We ran revPBE+D3(BJ) on Au(111) surface (t_film = 7.1 Å) (remark: doubtful) and found that its density of states within about 0.2 eV of the Fermi level is 0.312 states/eV per atom.